We ran DFT (PBEsol) on Hf2Zr3Rh (R-3m) (on the lattice of Hf2Ti3Rh) and found that its c-axis resistivity scaling figure of merit (ρ$_{0λ}$) is 11.03 10⁻¹⁶ Ω m².
We ran DFT (r2SCAN) on Ga$_{2}$AlBP$_{4}$ (P3m1) (biaxial ε$_{∥}$ = +1.5%, (10$\bar{1}$0) plane) and found that its E$_{strained}$ − E$_{unstrained}$ is 5.621 meV atom⁻¹ and its half-trace of the in-plane stress tensor (compression negative) is 3.233 GPa.
We ran hybrid DFT (HSE06) on MoP2 (C2/m) (at 12 GPa) and found that its mean density of states in a window of roughly ±0.2 eV centred on E$_{F}$ is 0.105 states/eV per atom.
When Mn$_{3}$Pd (Pm$\bar{3}$m) is calculated with PBEsol+DMFT, the maximum long-time d-shell magnetic moment in the paramagnetic phase is 1.763 Bohr magnetons, the largest instantaneous d-electron local moment is 2.643 Bohr magnetons and the effective mass enhancement is 3.848.